Simulation summary

Compound  System  Method  Remark  Electrical resistivity in the T → 0 limit [micro-ohm cm]
Mo65P35 in the amorphous state  melt-quenched, atoms at rest  LDA + Kubo-Greenwood on PBEsol geometries  the same calculation in r2SCAN missed its lab check on glasses; a learned potential made the glass  147